Computed values

gaseous Zr(NMe2)3(O2CH)⁺, doublet, cation of: tris(dimethylamido)(formato)zirconium by ωB97X-D3(BJ) -> narrowest N–Zr–O angle 83 °, largest angle subtended at Zr by N and O 142 °, O–Zr–O valence angle 59 °